| Compound | Space group | Case | Method | Result |
|---|---|---|---|---|
| MgVO3 | Cmcm | Bi substituting for V, 1 in 8 | DFT-PBEsol | total spin magnetic moment of the cell 6 Bohr magnetons; maximum atom-resolved spin moment 0.770 Bohr magnetons |
| geikielite (MgTiO3) | R-3 | Cd substituting for Ti, 25% Cd | DFT (LDA) | total spin magnetic moment of the cell 2 Bohr magnetons; maximum atom-resolved spin moment 0.542 Bohr magnetons |
| reidite (ZrSiO4) | I41/a | Be substituting for Si, 1 in 4 | PBEsol+SOC | total spin magnetic moment of the cell 2 Bohr magnetons; maximum atom-resolved spin moment 0.477 Bohr magnetons; magnitude of the largest atomic orbital magnetic moment 0.003 Bohr magnetons |
| zircon-type LaVO4 | - | Cu(V), on 1 of 6 sublattice sites | vdW-DF-C09 | total spin magnetic moment of the cell 0.001 Bohr magnetons; maximum atom-resolved spin moment 0.000 Bohr magnetons |